Pb2SSe (R-3m) by PET-OMAD-S (machine-learned potential) => average volume per atom 27.1 Å^3/atom
Ta3MoS6 (R3) by PET-OMAD-S (machine-learned potential) => elastic constant C44 131.1 GPa, Poisson's ratio from the Hill-averaged bulk and shear moduli 0.268, polycrystalline longitudinal elastic wave velocity v_l 5.588 km/s, transverse sound velocity v_t of the polycrystalline aggregate 3.146 km/s, Θ_D (elastic) 405.3 K